Computed values

Compound; Case; Method; Remark; Result
amorphous InGaZnO4 of low density (5.24 g/cm³); "Ga atom (bonded to 4 O; 3.65 Å from the defect) at interstitial H (charge -1; as H on metal; nearest metals Zn at 1.6 Å, Zn at 1.7 Å, Ga at 3.0 Å, In at 3.1 Å and Zn at 3.1 Å)"; LAK on r2SCAN geometries; "such values missed their lab check; a learned potential made the glass; usually not the lowest form at this charge; includes a lasting rearrangement of the glass; the sign means little, as η is near 1"; quadrupole coupling C_Q of ⁷¹Ga -12.9 MHz
amorphous Ga-Zn oxide (Ga:Zn = 5:1); "Ga atom (bonded to 4 O; to 5 O without the defect; 3.69 Å from the defect) at an O vacancy (charge +2; the missing O was bonded to 3 Ga and 1 Zn; nearest metals Ga at 1.9 Å, Zn at 2.4 Å, Ga at 2.4 Å, Ga at 2.5 Å and Ga at 3.2 Å)"; DFT-r2SCAN; "such values missed their lab check; a learned potential made the glass"; "quadrupole coupling C_Q of ⁷¹Ga -15.8 MHz; field-gradient asymmetry η 0.81"
amorphous Ga2O3; "Ga atom (bonded to 5 O; 3.71 Å from the defect) at an O vacancy (charge 0; the missing O was bonded to 3 Ga; nearest metals Ga at 1.5 Å, Ga at 1.6 Å, Ga at 2.5 Å, Ga at 3.3 Å and Ga at 3.3 Å)"; LAK on r2SCAN geometries; "such values missed their lab check; a learned potential made the glass"; quadrupole coupling C_Q of ⁷¹Ga -25.8 MHz
In-Ga-O in the amorphous phase (In:Ga at. ratio 1:5); Ga atom (bonded to 5 O at 1.84 to 2.17 Å), defect-free, quenched sample 1; DFT-r2SCAN; "such values missed their lab check; a learned potential made the glass; the sign means little, as η is near 1"; "quadrupole coupling C_Q of ⁷¹Ga -24.7 MHz; field-gradient asymmetry η 0.90"
a-InGaZnO (In:Ga:Zn = 2:1:1); "Ga atom (bonded to 4 O; 2.67 Å from the defect) at an O vacancy holding one H (charge +1; as H on metal; the missing O was bonded to 2 In and 1 Ga; nearest metals In at 2.1 Å, In at 2.4 Å, Zn at 2.6 Å, Ga at 2.7 Å and Zn at 3.1 Å)"; HSE06 on r2SCAN geometries; "such values missed their lab check; a learned potential made the glass; the sign means little, as η is near 1"; quadrupole coupling C_Q of ⁷¹Ga -30.4 MHz
In-Ga-O in the amorphous phase (In:Ga at. ratio 1:2); "Ga atom (bonded to 6 O; 3.81 Å from the defect) at interstitial H (charge +1; as a hydroxyl; nearest metals Ga at 2.5 Å, Ga at 2.5 Å, Ga at 2.7 Å, Ga at 3.3 Å and Ga at 3.5 Å)"; LAK on r2SCAN geometries; "such values missed their lab check; a learned potential made the glass"; quadrupole coupling C_Q of ⁷¹Ga -25.7 MHz
a-InGaZnO (In:Ga:Zn = 1:3:2); Ga atom (bonded to 4 O at 1.81 to 1.92 Å), defect-free, quenched sample 7; DFT-r2SCAN; "such values missed their lab check; a learned potential made the glass"; "quadrupole coupling C_Q of ⁷¹Ga 19.5 MHz; field-gradient asymmetry η 0.30"
a-InGaZnO (In:Ga:Zn = 1:2:1); "Ga atom (bonded to 4 O; 3.74 Å from the defect) at interstitial H (charge -1; as H on metal; nearest metals Zn at 1.6 Å, Ga at 1.8 Å, In at 3.1 Å, Ga at 3.2 Å and Ga at 3.2 Å)"; HSE06 on r2SCAN geometries; "such values missed their lab check; a learned potential made the glass; usually not the lowest form at this charge"; quadrupole coupling C_Q of ⁷¹Ga -18.7 MHz
a-InGaZnO (In:Ga:Zn = 4:2:3); Ga atom (bonded to 5 O at 1.89 to 2.10 Å), defect-free, quenched sample 5; DFT-r2SCAN; "such values missed their lab check; a learned potential made the glass; the sign means little, as η is near 1"; "quadrupole coupling C_Q of ⁷¹Ga 8.6 MHz; field-gradient asymmetry η 0.96"
amorphous In-Ga-Zn oxide (In:Ga:Zn = 1:4:1); "Ga atom (bonded to 5 O; 2.85 Å from the defect) at interstitial H (charge -1; as H on metal; nearest metals Ga at 1.6 Å, Ga at 1.7 Å, Ga at 2.9 Å, Ga at 3.1 Å and Ga at 3.2 Å)"; DFT-r2SCAN; "such values missed their lab check; a learned potential made the glass; usually not the lowest form at this charge"; "quadrupole coupling C_Q of ⁷¹Ga 9.2 MHz; field-gradient asymmetry η 0.76"
In-Ga-O in the amorphous phase (In:Ga at. ratio 3:1); Ga atom (bonded to 4 O at 1.83 to 1.86 Å), defect-free, quenched sample 3; HSE06 on r2SCAN geometries; "such values missed their lab check; a learned potential made the glass"; quadrupole coupling C_Q of ⁷¹Ga -14.5 MHz
amorphous Ga-Zn oxide (Ga:Zn = 2:1); Ga atom (bonded to 4 O at 1.80 to 1.91 Å), defect-free, quenched sample 2; LAK on r2SCAN geometries; "such values missed their lab check; a learned potential made the glass"; quadrupole coupling C_Q of ⁷¹Ga -15.3 MHz